First-principles data

Task: estimate the DFT-PBE result for RbAu (Pm-3m).
Answer: bulk elastic modulus 10 GPa

Q: What does DFT-PBEsol give for InGaAsSb (Pmm2)?
A: The bulk elastic modulus is 53 GPa.